DFT results

ordered Ge0.5Si2.5N4 in F-43m, uniaxial [111] strain of -0.8% by r2SCAN+D3(BJ)-ATM => strain energy per atom 1.277 meV/atom, uniaxial stress σ (positive in tension) -6.076 GPa
GaN, [0001]–[1-100] shear strain: +3% by DFT (r2SCAN) => strain energy per atom 3.088 meV/atom, stress in shear 2.880 GPa
AsIr2SbSe2 in P21, uniaxial [001] strain of -0.75% by PET-OMAD-S (machine-learned potential) => strain energy per atom 0.854 meV/atom, uniaxial stress σ (positive in tension) -1.952 GPa
AgF6GaSn in P3, biaxial ε∥ = -3%, (0001) plane by DFT (PBEsol) => strain energy per atom 7.568 meV/atom, average of the two in-plane principal stresses (tension taken as positive) -3.024 GPa
Al2C2Sr in P-3m1, biaxial ε∥ = +1.6%, (0001) plane by DFT (r2SCAN) => strain energy per atom 6.493 meV/atom, average of the two in-plane principal stresses (tension taken as positive) 4.506 GPa
CaP2Zn2 in P-3m1, +4.5% strain along [11-20], no Poisson relaxation by DFT (r2SCAN) => strain energy per atom 17.54 meV/atom, uniaxial stress σ (positive in tension) 6.224 GPa
Cu2S3Sn in Imm2, biaxial ε∥ = +1%, (001) plane by hybrid DFT (HSE06) => strain energy per atom 0.973 meV/atom, average of the two in-plane principal stresses (tension taken as positive) 0.776 GPa
IK2O6Y in Fm-3m, biaxial ε∥ = +1%, (001) plane by r2SCAN+rVV10 => strain energy per atom 2.216 meV/atom, average of the two in-plane principal stresses (tension taken as positive) 3.052 GPa
cubic perovskite CsCaBr3 in Pm-3m, +1% uniaxial strain along [001], other dimensions held by CHGNet 0.3.0 (machine-learned potential) => strain energy per atom 0.392 meV/atom, uniaxial stress σ (positive in tension) 0.313 GPa
Al4O7Sr in C2/c, biaxial ε∥ = +1%, (001) plane by DFT (PBEsol) => strain energy per atom 1.565 meV/atom, average of the two in-plane principal stresses (tension taken as positive) 1.889 GPa
InGa2P3 in I-4m2, -1.5% biaxial strain in the (001) plane by DFT (PBEsol) => strain energy per atom 4.070 meV/atom, average of the two in-plane principal stresses (tension taken as positive) -1.882 GPa
ZnCd4SSe4 in Imm2, +1.5% shear strain between [100] and [010] by MACE-MPA-0 (machine-learned potential) => strain energy per atom 0.166 meV/atom, stress in shear 0.126 GPa
Ag2CdI4 in I-42m, -1.2% biaxial strain in the (100) plane by PET-OMat-S (machine-learned potential) => strain energy per atom 0.529 meV/atom, average of the two in-plane principal stresses (tension taken as positive) -0.165 GPa
O7P2Sr2 in C2/m, [001]–[010] shear strain: +1.12% by r2SCAN+D4 => strain energy per atom 0.167 meV/atom, stress in shear 0.327 GPa
B1 AlN, biaxial ε∥ = -3.6%, (001) plane by PET-OMat-S (machine-learned potential) => strain energy per atom 33.64 meV/atom, average of the two in-plane principal stresses (tension taken as positive) -19.88 GPa
O3PdSe in P21/m, ε_biax = -2.4% in the (001) plane, all other strains zero by r2SCAN+rVV10 => strain energy per atom 4.216 meV/atom, average of the two in-plane principal stresses (tension taken as positive) -2.023 GPa